{"compound": "the reactant complex of the gas-phase ligand exchange BH(CH3)2 + AlH3 → BH2CH3 + AlH2(CH3)", "system": "singlet", "method": "ωB97X-D3(BJ)", "Al–C distance (bond formed in the reaction) [angstrom]": 3.29, "aluminum-carbon bond order from Mayer analysis for the bond that the reaction forms": 0.00}
{"compound": "encounter complex in the gas-phase protolytic reaction of AlH(CH₃)(NH₂) with NH₃ yielding AlH(NH₂)₂ and CH₄", "system": "singlet spin state", "method": "ωB97X-D3(BJ)", "Al–C distance (bond broken in the reaction) [angstrom]": 1.97, "Al-C MBO (bond broken on reaction)": 1.05, "H–N distance (bond broken in the reaction) [angstrom]": 1.02, "H-N MBO (bond broken on reaction)": 0.97, "Al–N distance (bond formed in the reaction) [angstrom]": 2.08, "aluminum-nitrogen bond order from Mayer analysis for the bond that the reaction forms": 0.47}